First-principles data

When InLiZnS2 (I-4m2, no. 119) is calculated with DFT-PBEsol (remark: without LO-TO splitting), the top zone-centre optical mode is 436 cm⁻¹. We ran DFT-PBEsol on C15 ScAl2 (Fd-3m, no. 227) (at a pressure of 6 GPa) and found that its calculated energy gap is 0.00 eV. Experiment gives ScAl2 (C15 (Cu2Mg type), Fd-3m) at ambient pressure a band gap of 0 eV (a metal, no gap). When WSiC2 (P6_3mc, no. 186) (+3% [11-20] uniaxial strain, lateral dimensions fixed) is calculated with DFT-PBE, the average nearest-neighbor distance is 1.955 Å, the shortest W nearest-neighbour distance is 2.048 Å and the distance from W to its farthest first-shell neighbor is 2.144 Å. When Ni2PAsS2 (P2_1, no. 4) is calculated with PET-OMat-S (machine-learned potential), the bulk modulus B is 106 GPa. When In2O3 (Pbcn) (-2.4% uniaxial strain along [001]) is calculated with DFT-PBEsol, the E_strained − E_unstrained is 4.561 meV per atom and the uniaxial stress (+ tensile, − compressive) is -4.686 GPa. We ran GW (G₀W₀@PBEsol) on ordered ZnS0.5Se0.5 (P3m1, no. 156) (-2.25% uniaxial deformation along [0001]) and found that its calculated E_g^dir is 2.726 eV. We ran DFT-r2SCAN on Ta2VC3 (Immm) and found that its heat of formation is -0.65 eV per atom. We ran DFT-PBE on ordered Zr0.75Ti0.25O2 (I-42m, no. 121) and found that its volumetric mass density is 5.494 g/cm³, its average nearest-neighbor distance is 1.991 Å, its unit-cell edge length a is 5.073 Å, its lattice constant c is 10.56 Å and its mean distance between the Zr site and its first-shell neighbors is 2.141 Å. When InGaAlSb3 (Cm) is calculated with SevenNet-0 (machine-learned potential), the Voigt–Reuss–Hill shear modulus is 14.02 GPa, the modulus of elasticity (Hill average) is 37.74 GPa, the Poisson's ratio (Voigt–Reuss–Hill average) is 0.346, the estimated Vickers hardness (empirical correlation) is 2.117 GPa, the longitudinal wave velocity of the polycrystalline aggregate is 3.465 km s⁻¹ and the polycrystalline transverse sound velocity is 1.682 km s⁻¹. When PbGeSTe (R3m, no. 160) is calculated with DFT-PBEsol, the Debye temperature Θ_D from the average sound velocity is 211.4 K. We ran PBE+D3(BJ) on GaAl11 (Amm2, no. 38) and found that its density of states within about 0.4 eV of the Fermi energy is 0.381 states/eV per atom. We ran vdW-DF-cx on CdI2-type PtSe2 ((0001)-plane biaxial strain: +2%, cell clamped out of plane) and found that its lowest zone-center optical phonon frequency (negative if imaginary) is 156.5 cm⁻¹.